DFT results

Crystal & Space group & Method & Theoretical smallest valence-to-conduction band separation at the same k-point [eV] \\
\hline
Ru3Ga2As5 & I-43m & hybrid DFT (HSE06) & 1.09 \\